Simulation summary

Formula	Symmetry	Functional	Remark	Result
TlBiMnBr₆	P3̄1c, trigonal	HSE06 hybrid DFT	-	computed least direct gap 3.67 eV; computed band gap with spin-orbit coupling 2.67 eV
PdH2S4O14	P21/c	HSE06 hybrid DFT	-	computed least direct gap 4.28 eV
BaSrTi₂N₄	P4mm, tetragonal	HSE06 hybrid DFT	-	computed least direct gap 1.98 eV; computed band gap with spin-orbit coupling 1.83 eV
Ba₂AgBiO₆	C2/m, monoclinic	HSE06 hybrid DFT	-	computed least direct gap 1.97 eV; computed band gap with spin-orbit coupling 1.60 eV; computed least direct gap with spin-orbit coupling 1.98 eV
Pb₂MnCl₆	P4₂/mnm, tetragonal	HSE06 hybrid DFT	-	computed least direct gap 4.38 eV; computed band gap with spin-orbit coupling 3.70 eV
Cs₂TcOBr₅	I4mm, tetragonal	HSE06 hybrid DFT	-	computed least direct gap 2.12 eV; computed band gap with spin-orbit coupling 2.12 eV
In₂ZrF₆	P3̄m1, trigonal	HSE06 hybrid DFT	-	computed least direct gap 2.76 eV; computed band gap with spin-orbit coupling 1.66 eV
polar Dion–Jacobson phase CsNdNb₂O₇	-	HSE06 hybrid DFT	4f levels left out	computed least direct gap 4.11 eV